With r²SCAN on r²SCAN+rVV10 geometries, we obtain for a surface Ti atom (bonded to 5 N, and to F of the adsorbate; 0.1 Å below the adsorbate-free surface's top heavy atom) beside reacted hexafluoroacetylacetone (enol) (split into C5H2F5O2 (on Ti) and F (on Ti)) on bare TiN(100) surface (coverage 0.86 × 10¹⁴ cm⁻²) (remark: other products may be lower) a ground-state partial charge on Ti from Bader analysis of 1.86 e and a Bader charge of Ti with the core hole (hole charge included) of 1.49 e.